Calculated properties

crystal & case & functional & remark & net Ru growth per cycle (400 °C) [atoms/nm²] \\
\hline
thermal ALD Ru from Ru(Me-amd)2(CO)$_{2}$ with successive NH$_{3}$ and H$_{2}$ exposures on Ru(0001) & doses: 10 Pa for 2 s then 100 Pa for 10 s then 100 Pa for 10 s, with 5 s purges, Me-amd: N,N'-dimethylacetamidinate & a mean-field microkinetic model on RPBE//rev-vdW-DF2 (worse than guessing on published processes) & this model missed its lab check; the precursor already loosens a ligand as it lands; the model has no sink for the precursor's carbon, so any that stays limits growth; no growth of Ru; that may be false, as this functional puts deposition too far uphill & 0.031 \\